Computed values

r2SCAN meta-GGA gives the Ti_Ta^0 defect in orthorhombic tantalum titanium carbide (Ta2TiC3) (Immm) (30-atom cell) a D(E) averaged from about 0.4 eV below to about 0.4 eV above EF of 0.287 states/eV per atom.

PBE+D3(BJ) gives the Ag_i^0 defect in orthorhombic silver sulfide (Ag2S) (Cmcm) (under -1% of biaxial strain in the (001) plane, 24-atom cell) a computed E_gap (HOMO-LUMO) of 0.000 eV.

DFT (PBEsol) predicts that a sheet of SbGaSe2S has a lattice parameter along the a axis of 3.811 angstrom, a mean nearest-neighbor separation of 2.613 angstrom, a vertical height h between the lowest and highest atoms of 6.288 angstrom and a mean bond length at the S site for 3-fold coordination of 2.634 angstrom.

DFT (PBEsol) gives the orthorhombic intermetallic Pd2Au(001) surface (Cmcm) (9.9 Å film) a mean nearest-neighbor separation of 2.749 angstrom, a height difference between the highest and lowest nuclei in the film of 7.963 angstrom and a closest atom–atom distance of 2.728 angstrom.

HSEsol gives a sheet of MnPtSe2S2 a magnetic moment per atom of 0.50 Bohr magnetons per atom.

DFT (PBE) gives a (100)-oriented film of intermetallic GaAl3 (about 13 Å thick ({211} on the underlying cubic axes), with In for the outermost Ga) a work function of 3.93 eV.

HSE06 hybrid DFT gives the hexagonal As1 Br1 Ca1 Cd1(11-20) surface (P-6m2) (9.6 Å film) a computed minimum direct energy gap of 2.184 eV.

r2SCAN meta-GGA gives the (110) surface of zinc-blende FeN (F-43m) (8.9 Å film) (remark: doubtful) a D(E) averaged from about 0.2 eV below to about 0.2 eV above EF of 0.578 states/eV per atom.